First-principles data

Compound & Symmetry & Functional & Theoretical energy band gap [eV] & expt. \\
\hline
LuB$_{12}$H$_{12}$ & C2/c & HSE & 1.38 & - \\
Ta2CAs & P63/mmc & r²SCAN & 0.00 & - \\
Ba6Bi2SbN & P21/c & HSE & 0.99 & - \\
Pu2BrCl5 & Pm & HSE & 3.30 & - \\
C15H19NO3S & P-1 & r2SCAN+rVV10 & 3.80 & - \\
BaCuP & P$\bar{6}$m2 & HSE & 0.31 & - \\
Be$_3$(PO$_4$)$_2$·2H$_2$O & C2/c & HSE & 7.91 & - \\
C$_{17}$H$_{16}$BrNO & P2$_1$ & HSE & 3.47 & - \\
Rb$_2$MnSnO$_4$ & I$\bar{4}$ & HSE & 2.29 & - \\
Ba$_5$CrN$_5$ & C2/m & HSE & 0.46 & - \\
langbeinite-type K$_2$Mg$_2$Be$_3$F$_{12}$ & - & HSE & 9.47 & - \\
La$_3$AsP$_2$ & I4/mmm & HSE & 0.00 & - \\
Na$_4$MgGe$_2$Se$_6$ & C2 & HSE & 2.85 & band gap 2.53 eV \\
ordered K$_{0.5}$Li$_{1.5}$PaSe$_3$ & C2/m & HSE & 2.06 & - \\
Sc$_4$Ge$_3$ & I$\bar{4}$3d & HSE & 0.00 & - \\
LaYGeSe & R3m & HSE & 0.00 & - \\
Cs3AgHg2Cl8 & P-3m1 & HSE & 2.74 & - \\
CsKVCl$_6$ & Cm & HSE & 2.20 & - \\
PuVCl5 & P21/m & HSE & 2.27 & - \\
HgRuF$_5$ & C2/c & HSE & 1.70 & - \\
La2FeGe2 & C2/m & HSE & 0.00 & - \\
Y2Ge2O7 & C2/m & HSE & 5.90 & - \\
C6H2N3O7Tl & P21/c & HSE & 2.78 & - \\
BaCrS$_2$ & P4/nmm & GW (G0W0@HSE06) & 1.45 & - \\